r2SCAN meta-GGA predicts that Ag2Au6Sn in C2/m has an unscreened Drude plasma frequency ħω_p of 6.87 eV, a minimum unscreened plasma energy over polarizations of 6.51 eV, a plasmonic FOM (−Re ε/Im ε) at 633 nm of 1.5, a total solar absorptance of an opaque surface of 23 %, a T_lum (film thickness 10 nm) of 35 % and a hyperbolic window width of 0.00 eV. r2SCAN meta-GGA gives La2PdPt3As4 in P-4m2 an unscreened Drude plasma frequency ħω_p of 3.84 eV, a minimum unscreened plasma energy over polarizations of 2.70 eV, a lowest plasmon energy of 13.43 eV, a total solar absorptance of an opaque surface of 47 %, a T_lum (film thickness 10 nm) of 30 % and a hyperbolic window width of 0.00 eV. r2SCAN meta-GGA gives Nb5SiB2 in I4/mcm an unscreened Drude plasma frequency ħω_p of 3.11 eV, a minimum unscreened plasma energy over polarizations of 2.96 eV, a lowest plasmon energy of 21.49 eV, a total solar absorptance of an opaque surface of 44 %, a T_lum (film thickness 10 nm) of 21 % and a hyperbolic window width of 0.00 eV. r2SCAN meta-GGA gives ordered ScMg0.25Zn0.75 in R-3m an unscreened Drude plasma frequency ħω_p of 3.34 eV, a lowest plasmon energy of 12.92 eV, a total solar absorptance of an opaque surface of 47 %, a T_lum (film thickness 10 nm) of 27 %, a hyperbolic window width of 0.00 eV and a mean imaginary part of the interband dielectric function from 800 to 2500 nm of 15. r2SCAN meta-GGA predicts that La2Mg4RuCu in Amm2 has an unscreened Drude plasma frequency ħω_p of 3.07 eV, a minimum unscreened plasma energy over polarizations of 2.23 eV, a lowest plasmon energy of 11.17 eV, a plasmonic FOM (−Re ε/Im ε) at 633 nm of 0.27, a total solar absorptance of an opaque surface of 40 % and a T_lum (film thickness 10 nm) of 27 %. r2SCAN meta-GGA predicts that Sr3Ga2SnSi in Imm2 has an unscreened Drude plasma frequency ħω_p of 2.46 eV, a minimum unscreened plasma energy over polarizations of 1.10 eV, a lowest plasmon energy of 11.77 eV, an onset of interband transitions of 0.36 eV, a total solar absorptance of an opaque surface of 58 % and a T_lum (film thickness 10 nm) of 27 %. r2SCAN meta-GGA gives Fe7Pt in Im-3m an unscreened Drude plasma frequency ħω_p of 5.65 eV, a lowest plasmon energy of 13.65 eV, a plasmonic FOM (−Re ε/Im ε) at 633 nm of 0.15, a total solar absorptance of an opaque surface of 37 %, a T_lum (film thickness 10 nm) of 23 % and a mean imaginary part of the interband dielectric function from 800 to 2500 nm of 32. r2SCAN meta-GGA predicts that LaYMg in Cmcm has an unscreened Drude plasma frequency ħω_p of 2.72 eV, a minimum unscreened plasma energy over polarizations of 1.91 eV, a lowest plasmon energy of 11.06 eV, a plasmonic FOM (−Re ε/Im ε) at 633 nm of 0.35, a total solar absorptance of an opaque surface of 36 % and a T_lum (film thickness 10 nm) of 24 %. r2SCAN meta-GGA gives SnP3 (tin triphosphide) in R-3m an unscreened Drude plasma frequency ħω_p of 3.69 eV, a minimum unscreened plasma energy over polarizations of 3.21 eV, a lowest plasmon energy of 17.98 eV, an onset of interband transitions of 0.33 eV, a total solar absorptance of an opaque surface of 55 % and a T_lum (film thickness 10 nm) of 32 %. r2SCAN meta-GGA gives DyIr3B2 in P6/mmm an unscreened Drude plasma frequency ħω_p of 4.40 eV, a minimum unscreened plasma energy over polarizations of 3.36 eV, a lowest plasmon energy of 21.81 eV, a total solar absorptance of an opaque surface of 44 %, a T_lum (film thickness 10 nm) of 22 % and a hyperbolic window width of 0.00 eV. r2SCAN meta-GGA predicts that LaIr2SnP in P4/nmm has an unscreened Drude plasma frequency ħω_p of 3.45 eV, a minimum unscreened plasma energy over polarizations of 2.47 eV, a lowest plasmon energy of 15.94 eV, a total solar absorptance of an opaque surface of 50 %, a T_lum (film thickness 10 nm) of 24 % and a hyperbolic window width of 0.00 eV. r2SCAN meta-GGA predicts that Pd8AuGa2 in Immm has an unscreened Drude plasma frequency ħω_p of 4.11 eV, a minimum unscreened plasma energy over polarizations of 3.90 eV, a plasmonic FOM (−Re ε/Im ε) at 633 nm of 0.44, a total solar absorptance of an opaque surface of 35 %, a T_lum (film thickness 10 nm) of 24 % and a hyperbolic window width of 0.00 eV. r2SCAN meta-GGA predicts that Zr3IrCu2Al3 in P-62m has an unscreened Drude plasma frequency ħω_p of 2.92 eV, a minimum unscreened plasma energy over polarizations of 2.52 eV, a lowest plasmon energy of 16.32 eV, a plasmonic FOM (−Re ε/Im ε) at 633 nm of 0.00, a total solar absorptance of an opaque surface of 46 % and a T_lum (film thickness 10 nm) of 26 %. r2SCAN meta-GGA predicts that Mg2AgAu4In in R-3m has an unscreened Drude plasma frequency ħω_p of 7.61 eV, a minimum unscreened plasma energy over polarizations of 7.20 eV, a plasmonic FOM (−Re ε/Im ε) at 633 nm of 1.1, a total solar absorptance of an opaque surface of 18 %, a T_lum (film thickness 10 nm) of 20 % and a hyperbolic window width of 0.00 eV. r2SCAN meta-GGA predicts that Y2NiSi in Amm2 has an unscreened Drude plasma frequency ħω_p of 2.40 eV, a minimum unscreened plasma energy over polarizations of 1.40 eV, a lowest plasmon energy of 14.27 eV, a plasmonic FOM (−Re ε/Im ε) at 633 nm of 0.06, a total solar absorptance of an opaque surface of 45 % and a T_lum (film thickness 10 nm) of 30 %. r2SCAN meta-GGA predicts that Mg2AgZn16 in R3m has an unscreened Drude plasma frequency ħω_p of 5.67 eV, a minimum unscreened plasma energy over polarizations of 5.47 eV, a lowest plasmon energy of 11.72 eV, a plasmonic FOM (−Re ε/Im ε) at 633 nm of 0.69, a total solar absorptance of an opaque surface of 21 % and a T_lum (film thickness 10 nm) of 11 %. r2SCAN meta-GGA gives Ni9AlSi2 in P4/mmm an unscreened Drude plasma frequency ħω_p of 2.31 eV, a minimum unscreened plasma energy over polarizations of 2.14 eV, a lowest plasmon energy of 19.78 eV, a plasmonic FOM (−Re ε/Im ε) at 633 nm of 0.45, a total solar absorptance of an opaque surface of 33 % and a T_lum (film thickness 10 nm) of 17 %. r2SCAN meta-GGA gives La4YC10 in Fmmm an unscreened Drude plasma frequency ħω_p of 5.56 eV, a minimum unscreened plasma energy over polarizations of 4.81 eV, a lowest plasmon energy of 2.81 eV, a width of the transparency window above the plasmon of 0.16 eV, a plasmonic FOM (−Re ε/Im ε) at 633 nm of 5.8 and a total solar absorptance of an opaque surface of 25 %. r2SCAN meta-GGA gives Ca3Pd7Ag2 in R-3m an unscreened Drude plasma frequency ħω_p of 3.55 eV, a minimum unscreened plasma energy over polarizations of 2.98 eV, a lowest plasmon energy of 8.90 eV, a plasmonic FOM (−Re ε/Im ε) at 633 nm of 0.46, a total solar absorptance of an opaque surface of 39 % and a T_lum (film thickness 10 nm) of 29 %. r2SCAN meta-GGA predicts that Ti6Ir5Cu in Immm has an unscreened Drude plasma frequency ħω_p of 4.28 eV, a minimum unscreened plasma energy over polarizations of 3.57 eV, a lowest plasmon energy of 13.51 eV, a total solar absorptance of an opaque surface of 43 %, a T_lum (film thickness 10 nm) of 22 % and a hyperbolic window width of 0.00 eV. r2SCAN meta-GGA predicts that HfZrCoRh in F-43m has an unscreened Drude plasma frequency ħω_p of 4.35 eV, a lowest plasmon energy of 12.73 eV, a total solar absorptance of an opaque surface of 45 %, a T_lum (film thickness 10 nm) of 30 % and a mean imaginary part of the interband dielectric function from 800 to 2500 nm of 34. r2SCAN meta-GGA predicts that La5Ag4Au in P4/mmm has an unscreened Drude plasma frequency ħω_p of 4.85 eV, a minimum unscreened plasma energy over polarizations of 4.52 eV, a lowest plasmon energy of 10.70 eV, a plasmonic FOM (−Re ε/Im ε) at 633 nm of 0.20, a total solar absorptance of an opaque surface of 41 % and a T_lum (film thickness 10 nm) of 33 %. r2SCAN meta-GGA predicts that Ba3MgAg2 in P4/mmm has an unscreened Drude plasma frequency ħω_p of 3.72 eV, a lowest plasmon energy of 8.60 eV, a total solar absorptance of an opaque surface of 46 %, a T_lum (film thickness 10 nm) of 38 %, a hyperbolic window width of 0.00 eV and a mean imaginary part of the interband dielectric function from 800 to 2500 nm of 12. r2SCAN meta-GGA gives SrAu3 in Pnma an unscreened Drude plasma frequency ħω_p of 4.27 eV, a minimum unscreened plasma energy over polarizations of 3.55 eV, a plasmonic FOM (−Re ε/Im ε) at 633 nm of 0.40, a total solar absorptance of an opaque surface of 41 %, a T_lum (film thickness 10 nm) of 39 % and a hyperbolic window width of 0.00 eV.